Calculated properties

monoclinic zirconia (P2₁/c), Ru-for-Zr substitution, charge -3, spin 1/2, about C1 symmetry, nucleus: Zr with 7 O at 2.01 to 2.30 Å and 1 Ru at 2.79 Å, 2.79 Å from the atom with the most spin by DD-PBE0 on HSE06 geometries (remark: hardly checked against measurements for such a metal; this charge is never the stable one; the isotropic part lacks core polarization) → axial ⁹¹Zr hyperfine coupling b (A∥ = a + 2b) 0.70 MHz